{"formula": "zirconium diboride", "sg": "P6/mmm", "case": "interstitial gold diffusion", "xc": "PBEsol on r²SCAN geometries", "remark": "not checked against measurements; may not be converged with the cell's size; a lower path may be missing", "dissolution energy of Au at the rate-limiting saddle point (reference: bulk gold) [eV]": 13.69}
{"formula": "tantalum nitride", "sg": "P-62m", "case": "interstitial platinum diffusion", "xc": "r2SCAN", "remark": "not checked against measurements; may not be converged with the cell's size", "dissolution energy of Pt at the rate-limiting saddle point (reference: bulk platinum) [eV]": 11.01}